LaThI (space group P63mc) | r2SCAN+rVV10 | bulk modulus K 42 GPa
Cd$_{2}$Mn$_{3}$O$_{8}$ (space group R$\bar{3}$m, No. 166) | PBEsol | magnetic moment 0.00 Bohr magnetons per atom
ZrOF$_{2}$ (zirconyl fluoride) (space group P4/mmm, No. 123) | PBE | average volume per atom 17.8 Å3/atom
TmHg$_{3}$ (space group P6$_{3}$/mmc, No. 194) | r²SCAN | Tm d partial DOS at E$_{F}$ 1.04 per eV per Tm atom
LiMnFeCl$_{6}$ (space group C2, No. 5) | r2SCAN+U | average volume per atom 20.7 Å3/atom
YMnPO (space group P4/nmm, No. 129) | r2SCAN+rVV10 | density 4.97 g/cm^3 | formation energy with respect to competing phases -44 meV atom⁻¹ | cohesive energy per atom 5.79 eV per atom
Cs3Au2Cl (space group P-3m1) | r²SCAN | density 6.04 g/cm^3 | formation energy with respect to competing phases 14 meV atom⁻¹ | cohesive energy per atom 2.67 eV per atom
La$_{3}$Sn$_{5}$ (space group Cmcm, No. 63) | PBE | density 7.11 g/cm^3 | formation energy with respect to competing phases -1 meV atom⁻¹ | cohesive energy per atom 4.30 eV per atom | total density of states (TDOS) at E$_{F}$ 0.78 per eV per atom
SeS$_{3}$I (space group P$\bar{1}$, No. 2) | r2SCAN+rVV10 | magnetic moment 0.00 Bohr magnetons per atom
HP-clinoenstatite magnesium metasilicate | r²SCAN | formation enthalpy -3.06 eV per atom [experiment: MgSiO3 (phase not stated): formation enthalpy -370.2 kcal/mol (298 K)]
Ru4FeHfGe2 (space group I41/amd), transition: Curie | PBE force theorem, mean field | Curie temperature T$_{C}$ in the mean-field approximation (force theorem) 569 K
Cs$_{2}$YIO$_{6}$ (space group Fm$\bar{3}$m, No. 225) | r2SCAN+rVV10 | formation enthalpy -1.81 eV per atom
Fe2NiGa (space group F-43m) | PBE | density 8.36 g/cm^3 | formation energy with respect to competing phases 32 meV atom⁻¹ | cohesive energy per atom 4.47 eV per atom | total density of states (TDOS) at E$_{F}$ 0.51 per eV per atom
Tl$_{2}$Mn(SeO$_{3}$)$_{2}$ (space group R$\bar{3}$m, No. 166) | r²SCAN | magnetic moment 0.00 Bohr magnetons per atom
MnTcO3 (space group R3c) | HSE06 | E$_{g}$ (HSE06) 2.47 eV
Hf2Rh2In (space group P4/mbm) | r²SCAN | formation enthalpy -0.78 eV per atom